[HSE06@PBE] SiGe (No. 51), (100) facet, d_slab = 4.0 Å, hydrogen termination: computed smallest direct gap = 2.846 eV